Computed values

- copper indium ditelluride (100) (space group Pmn2₁, orthorhombic), 8.8 Å film: PBEsol ionization potential 4.7 eV
- NbW, (010)-cut slab, about 11 Å thick ({100} on the underlying cubic axes), with Re for the outermost W: HISS density of states within about 0.2 eV of the Fermi level 0.631 states/eV per atom